DFT results

compound & space group & system & theory & remark & result \\
\hline
TaW$_2$MoP$_4$ & Amm2 & - & HSE12s & - & theoretical band gap 0.0 eV \\
MgTiCuIn & P4mm & - & SG4 & without LO-TO splitting & highest zone-center phonon frequency 242 cm-1 \\
VCrPt$_4$ & Pmmm & - & HSE06 hybrid DFT & - & net magnetic moment 0.8 μB/atom \\
Mo2SSe2Te & R3m & +1.2% biaxial strain in the (0001) plane & LC-ωPBE & - & theoretical smallest direct gap 3.968 eV \\
Au$_4$Si & I$\bar{4}$2m & - & DFT-LDA & - & lowest optical phonon at the zone centre (negative if imaginary) 42.80 cm⁻¹ \\
YRhNiB$_2$C & I$\bar{4}$m2 & - & SevenNet-l3i5 (machine-learned potential) & - & lowest optical phonon at the zone centre (negative if imaginary) 101.6 cm⁻¹ \\
SrPb$_4$Se$_2$S$_3$ & Immm & - & r2SCAN meta-GGA & - & lattice constant a 4.302 Å; lattice constant b 6.070 Å; lattice constant c 21.50 Å; density 6.926 g/cm³; mean distance to the nearest neighbour 3.012 Å \\
BNbO4 & I-4 & - & r2SCAN meta-GGA & - & formation energy -2.6 eV/atom \\
Cs$_2$CdS$_2$ & Ibam & +1.6% isotropic strain within the (010) plane & MACE-MPA-0 (machine-learned potential) & - & energy relative to the unstrained cell 2.238 meV/atom; mean in-plane stress, positive in tension 0.609 GPa \\
A15 V$_3$Pt & - & - & mBEEF & - & formation energy -0.6 eV/atom \\
ZrNbGe2Sb2 & P4mm & -1% biaxial strain in the (001) plane & r²SCAN+D3(BJ) & - & density of states within about 0.2 eV of the Fermi level 0.268 states/eV per atom; energy relative to the unstrained cell 3.170 meV/atom; mean in-plane stress, positive in tension -2.628 GPa \\
Ga$_2$TeSe & P4mm & - & DFT (PBEsol) & - & resistivity times mean free path, ρλ (mean over directions) 11.97 10⁻¹⁶ Ω m²; resistivity times mean free path, ρλ (in the basal plane) 9.993 10⁻¹⁶ Ω m²; resistivity times mean free path, ρλ (along c) 19.82 10⁻¹⁶ Ω m²; Poisson's ratio (Hill average) 0.335; longitudinal speed of sound in a polycrystal 3.431 km/s; transverse speed of sound in a polycrystal 1.709 km/s \\
Au$_2$ZnAsS$_4$ & I$\bar{4}$2m & - & HSE06 hybrid DFT & - & volume 22 Å³/atom \\
NaSbSe2 & R-3m & +1.5% biaxial strain in the (11-20) plane & Hartree-Fock & without LO-TO splitting & highest zone-center phonon frequency 202 cm-1 \\
CuTi$_2$As$_3$ & P$\bar{4}$m2 & - & DFT (PBEsol) & - & density of states within about 0.2 eV of the Fermi level 0.549 states/eV per atom \\
InGaS2 & P21/m & +0.8% biaxial strain in the (010) plane & HSE06 hybrid DFT & without LO-TO splitting & highest zone-center phonon frequency 428 cm-1 \\